| Crystal | Symmetry | Case | Theory | Remark | Specific surface energy [J m⁻²] | measured |
|---|---|---|---|---|---|---|
| Pb2SeTe | P-1 | (001) surface, 7.3 Å film | DFT (r2SCAN) | - | 0.4 | - |
| (0001)-oriented Mn3Sn surface | P63/mmc | 8.5-Å-thick slab | vdW-DF-C09 | doubtful: it includes the strain energy of another functional's geometry | 2.2 | - |
| (001)-oriented rutile-type IrO2 surface | - | 7.9-Å-thick slab | DFT (PBE) | doubtful: it includes the strain energy of another functional's geometry | 2.5 | - |
| (11-20)-oriented CoNiGeSi3 surface | R3m | 5.7-Å-thick slab | DFT (PBEsol) | - | 1.6 | - |
| hcp Al | P63/mmc | (10-11) surface, 10.9 Å film | DFT-LDA | doubtful: it includes the strain energy of another functional's geometry | 1.0 | Al (Fm-3m): mean surface energy 1.08 J/m² (solid at melting point) |
| (110)-oriented HfZr2CN2 surface | I4mm | 6.9-Å-thick slab | DFT-LDA | doubtful: it includes the strain energy of another functional's geometry | 2.0 | - |
| AsP | R3m | (11-20) surface, 16.3 Å film | SevenNet-l3i5 (machine-learned potential) | - | 0.5 | - |
| (11-20)-oriented Pb5SSe2Te2 surface | R3m | 6.6-Å-thick slab | DFT (r2SCAN) | - | 0.4 | - |
| Cu2TeSe | P-6m2 | (11-20) surface, 10.1 Å film | SevenNet-0 (machine-learned potential) | - | 0.1 | - |
| (311)-oriented antifluorite Na2Te surface | - | 8.7-Å-thick slab | PET-OMat-S (machine-learned potential) | - | 0.4 | - |
| CuO | P42/mmc | (101) surface, 10.3 Å film | DFT (PBE) | - | 0.6 | - |
| (0001)-oriented corundum-type In2O3 surface | R-3c | 7.3-Å-thick slab | DFT (PBE) | doubtful: it includes the strain energy of another functional's geometry | 1.1 | - |
| (110)-oriented AgO4I surface | I-42m | 11.1-Å-thick slab | DFT (PBE) | - | 0.1 | - |
| (111)-oriented Ni surface | - | 8.1-Å-thick slab | EAM (force field) | - | 1.4 | Ni (Fm-3m): mean surface energy 2.28 J/m² (solid-vapor surface) |
| rutile GeO2 | P42/mnm | (110) surface, 15.7 Å film | MACE-MPA-0 (machine-learned potential) | - | 1.0 | - |
| (110)-oriented VN surface | F-43m | 7.7-Å-thick slab | DFT-LDA | - | 2.0 | - |
| (100)-oriented Be3Ni surface | I4/mmm | 4.7-Å-thick slab | PET-OMat-S (machine-learned potential) | - | 2.3 | - |
| (100)-oriented trirutile CoSb2O6 surface | - | 9.3-Å-thick slab | DFT (PBEsol) | - | 1.3 | - |
| (110)-oriented AlN surface | F-43m | 6.2-Å-thick slab | MACE-MPA-0 (machine-learned potential) | - | 2.2 | - |
| (001)-oriented TiSiO4 surface | P2/c | 4.5-Å-thick slab | rigid-ion Morse (force field) | doubtful | 1.4 | - |
| (0001)-oriented ScInO3 surface | R-3 | 18.9-Å-thick slab | RPBE | doubtful: it includes the strain energy of another functional's geometry | 1.1 | - |
| NbWMoC3 | Amm2 | (010) surface, 4.4 Å film | PET-OMat-S (machine-learned potential) | - | 3.2 | - |
| (001)-oriented Fe surface | Fm-3m | 11.9-Å-thick slab | DFT (PBE) | doubtful: it includes the strain energy of another functional's geometry | 3.4 | Fe (α (bcc), Im-3m): mean surface energy 2.2 J/m² |
| (11-20)-oriented BaSi2 surface | P6/mmm | 16.4-Å-thick slab | DFT (PBEsol) | - | 0.5 | - |